amorphous SiO$_{2}$ with 4.1×10¹⁴ OH/cm², reaction O-H* + RuO4 → O-RuO3(OH)* at a full inhibitor layer of butylphosphonic acid (bound by BuPO3H2 + OH* → PC4H10O3* + H2O; 3.4 per nm²), less one molecule per cell,, 1.45 nm² supercell
functional: rev-vdW-DF2//r2SCAN+rVV10
remark: not checked against measurements; an unconfirmed saddle; one patch of a glass that a learned potential made; the slab has a lower form
transition-state level, with the zero of energy at the separated reactants: 0.94 eV
activation barrier relative to the adsorbed state: 1.39 eV
ΔE$_{TS}$, inhibited minus uninhibited surface, each at its best site: 0.23 eV